Calculated properties

SrCd3O4 (Cmmm), (201) surface
functional: r2SCAN meta-GGA
surface energy: 0.59 J/m2

6H-SiC (P63mc), (11-20) surface
functional: r2SCAN meta-GGA
surface energy: 3.09 J/m2
experimental value: SiC (hexagonal, P63mc): mean surface energy 3 J/m²